formula & space group & method & cell length a [Å] & unit-cell edge length c [Å] \\
\hline
ErFe4C4 & P42/nmc & GGA-PBE & 4.842 & 6.905 \\